DFT results

formula; symmetry; system; functional; remark; result
wurtzite-structure GaN with 8.33% of its cation sites occupied by Lu; -; (0001)-oriented film at -3% biaxial strain, single Ga44Lu4N48 special quasirandom structure; GGA-PBEsol; not checked against measurements; "lattice parameter a 3.129 Å; unit-cell edge c 5.315 Å"
hydroxylated monoclinic HfO2 (001) surface with 7.6 bridging OH/nm², after uptake of 3.8 HCl/nm²; -; A = 1.05 nm² per surface cell; HSE06//r2SCAN+rVV10; -; "valence band maximum of the slab relative to vacuum -8.61 eV; conduction band edge position of the slab vs. vacuum -3.10 eV"
Re2P; Pnma; r²SCAN meta-GGA geometry, axes labelled c, a, b from longest to shortest; LAK + Boltzmann transport with a constant mean free path; not checked against measurements; "transverse ordinary magnetoresistance Δρ/ρ0 (three-axis mean, B × mean free path = 100 T·nm) 0.96 %; transverse ordinary magnetoresistance Δρ/ρ0 (three-axis mean, B × mean free path = 1000 T·nm) 22 %; orbital LMR at B × MFP = 100 T nm (mean of three axes) 0.40 %; orbital LMR at B × MFP = 1000 T nm (mean of three axes) 8.4 %"
removal of one chlorine atom from an isolated MnCl(CO)3 molecule to leave Mn(CO)3; -; -; r2SCAN-D4//ωB97X-D3(BJ); not checked against measurements; BDE at 0 K 4.36 eV
bare Mo(110); -; "C atom (in C12H11Mo; bonded to H, 2 C and Mo, and to Mo of the surface; C-C 1.43 to 1.45 Å, C-Mo 2.22 Å, C-surface Mo 2.35 Å) of reacted Mo(C6H6)2 (split into C12H11Mo (on Mo) and H (on Mo)), coverage 0.89 per nm²"; r2SCAN+rVV10; other products may be lower; "C–H bond length 1.16 Å; height along the surface normal, measured from the adsorbate-free slab's topmost heavy atom 2.3 Å"
gas-phase dissociation Si(OMe)3(O2CH)⁺ → Si(OMe)2(O2CH) + OCH3⁺ (rearranged); -; -; ωB97M-V//ωB97X-D3(BJ); not checked against measurements; dissociation energy D_0 2.50 eV
InPdLi2; F-43m; -; TASK; not checked against measurements; product of bulk resistivity and electron mean free path, ρ₀λ, for constant mean free path 9.14 ×10⁻¹⁶ Ω m²
amorphous indium zinc oxide with an atomic In:Zn ratio of 1:2; -; "O atom (neighbours Zn at 1.90 Å (which has 4 O), Zn at 1.95 Å (4 O), In at 2.08 Å (4 O); 2.97 Å from the defect) at an O vacancy (charge +1; the missing O was bonded to 1 In and 2 Zn; nearest metals Zn at 1.9 Å, In at 2.0 Å, Zn at 2.9 Å, Zn at 3.3 Å and Zn at 3.4 Å)"; HSE06 on r2SCAN geometries; "not checked against measurements; a learned potential made the glass; it may ionize in a larger cell; this form is never the stable one in HSE06"; "¹⁷O isotropic hyperfine coupling constant -112 MHz; ¹⁷O hyperfine tensor eigenvalue closest to zero -96.0 MHz; principal value of A(¹⁷O) with the second-largest magnitude -97.0 MHz; principal ¹⁷O hyperfine coupling constant of largest magnitude -145 MHz"